Crystal, Symmetry, System, Theory, Remark, Result
Hf6TaC7, R-3m, -, SevenNet-0 (machine-learned potential), without LO-TO splitting, highest zone-center phonon frequency 667 cm-1
VMoSe2Te2, -, nanosheet, DFT (r2SCAN), doubtful, work function 5.0 eV
Zn2NiO3, P-3m1, (0001) in-plane biaxial strain of -3%, r²SCAN+rVV10, -, net magnetic moment 0.0 μB/atom
BiSbSeTe2, Cm, -, HSE06@PBE, doubtful: the gap is so narrow that the bands may be crossed or inverted, computed smallest direct gap 0.033 eV